Compound  Symmetry  Theory  Remark  Highest optical phonon frequency at Γ [cm^-1]
Al₂BiSe  #166  DFT (r2SCAN)  without LO-TO splitting  250
cadmium germanium nitride  #122  PET-MAD-S 1.6 (machine-learned potential)  without LO-TO splitting  773